With r2SCAN+SOC, we obtain for Mo substituting for In (Mo(In)) in Cu3Au-type InPt3 (1-in-8 replacement) a density of states within about 0.4 eV of the Fermi energy of 0.552 states/eV per atom.
With HSE06, we obtain for ordered TlBr0.8I0.2 in I4/mmm, #139 a theoretical smallest direct gap of 2.462 eV.
Calculations on the (10-11) surface of Mo2Al in P-3m1 (8.8 Å film) with r²SCAN yield a ⟨dNN⟩ of 2.575 angstrom, a distance between the top and bottom atomic planes of the slab of 7.669 angstrom and a shortest interatomic distance of 2.426 angstrom.
With HISS, we obtain for AgZnVO4 in I-4 (remark: doubtful) a direction-averaged hole mass mh (harmonic mean) of 5.256 m0.
With HISS+SOC, we obtain for a nanosheet of Y2OBr2 in C2/m, #12 (N = 2 layers) a theoretical band gap of 0.49 eV.
Calculations on Ga8Ag3Y3 in C2/m, #12 with r2SCAN+SOC yield a density of states within about 0.4 eV of the Fermi energy of 0.266 states/eV per atom.
With PET-MAD-S 1.6 (machine-learned potential), we obtain for the (1 0 0) surface plane of NiBaO2 in Cmcm, #63 (film thickness 11.3 Å) a γ_surf of 1.30 J/m².
With LDA, we obtain for the (0 0 1) surface plane of ZnSnO2 in P-1, #2 (film thickness 22.2 Å) an ionization energy of 5.63 eV.
Calculations on InMnMoC in P-3m1, #164 with PBEsol yield a density of states within about 0.4 eV of the Fermi energy of 0.526 states/eV per atom, a spin polarization around the Fermi energy of -26.99 % and a largest local spin magnetic moment μ_spin of 2.055 μB.
Calculations on PtCoO4 in I4_1md, #109 with PBEsol+U yield a density of states within about 0.4 eV of the Fermi energy of 0.462 states/eV per atom, a spin polarization around the Fermi energy of 16.49 % and a largest local spin magnetic moment μ_spin of 1.760 μB.
Calculations on the (110) surface of CrPt5 in P4/mmm (3.8 Å film) with PBEsol (remark: doubtful: the cells may differ in a second way, such as a distortion that only some of them made, so their differences needn't come from the stated change) yield a magnetization M of 0.12 μ_B/atom.
Calculations on a neutral Cd monovacancy (V(Cd)) (site 2 of 4) in ordered Cd0.625Hg0.375Te in P-4, #81 (32-atom cell, chemical potentials of the pure elements) with HSE06 (remark: doubtful: it includes the strain energy of another functional's geometry) yield a formation energy E_f of 3.27 eV.